Computed values

PBEsol gives KLiTaNbO$_{6}$ (#146) (remark: doubtful: the cell and its end members may not have kept one structure) a mixing enthalpy with respect to R3 KLiTa$_{2}$O$_{6}$ and R3 KLiNb$_{2}$O$_{6}$ of 3.326 meV per atom.